Computed values

Compound & Space group & Functional & Volume [Å³/atom] \\
\hline
TiRhAg2 & I4/mmm & DFT-r2SCAN & 15.6 \\
orthorhombic Sn$_2$Si$_2$CGe$_3$ & Amm2 & DFT-HSE06 & 21.5 \\
orthorhombic ordered In$_{0.6}$Ga$_{0.4}$As$_{0.2}$Sb$_{0.8}$ & Imm2 & DFT-r2SCAN & 31.3 \\
Cd4SSe2Te & P-4m2 & Stillinger-Weber (force field) & 28.4 \\